Computed values

Within r²SCAN+rVV10, tetrakis(dimethylamido)molybdenum adsorbed on bare Mo(110) surface (slab cell with a surface area of 1.12 nm²) (remark: the adsorbed molecule has a nearly broken bond) is found to have a d_min(Mo_mol–Mo_surf) of 2.58 angstrom, a shortest distance from the molecule's N to the surface's Mo of 2.17 angstrom, a maximum Mo-N bond strain in the molecule on adsorption of 21 % and a Q_Bader(adsorbate) of -1.09 e.